Calculated properties

When a Si dangling bond (backed by two Si and one Ge, a centre of the Pb family) with As in place of the Si near the interface of SiO₂ on Si₀.₇₅Ge₀.₂₅(001) coherently strained to Si (in the Si₀.₇₅Ge₀.₂₅, 0.9 Å away from interface 1) is calculated with HISS (remark: one site in one model; shallow levels aren't counted), the stable charge state q for EF anywhere in the Si₀.₇₅Ge₀.₂₅ band gap is 0.00 e.

When In on Si's site near the interface of pseudomorphic Si0.75Ge0.25 on Si(001) (depth in Si = 3.4 Å, relative to interface 1) is calculated with TASK (remark: one site in one model; shallow levels aren't counted), the stable charge state q for EF anywhere in the Si₀.₇₅Ge₀.₂₅ band gap is -1 e.

When an O vacancy with added 2 H near the interface of HfO2/SiO2 on Si0.75Ge0.25(001) strained to Si (0.9 Å into the amorphous SiO2 from interface 1, the upper (001) face of Si0.75Ge0.25 against SiO2) is calculated with HISS (remark: one site in one model; shallow levels aren't counted), the stable charge state q for EF anywhere in the Si₀.₇₅Ge₀.₂₅ band gap is 0.00 e.